DFT results

orthorhombic BaMg2O3 (No. 71) | rigid-ion Morse (force field) | volume per atom 13 Å³ per atom